When Pd12InSn3 (P4/mmm) is calculated with r2SCAN, the states at the Fermi level per eV per atom of its element (Pd 4d) is 0.47, the states at the Fermi level per eV per atom of its element (In 5s) is 0.19, the states at the Fermi level per eV per atom of its element (In 5p) is 0.19, the states at the Fermi level per eV per atom of its element (Sn 5s) is 0.13 and the states at the Fermi level per eV per atom of its element (Sn 5p) is 0.22.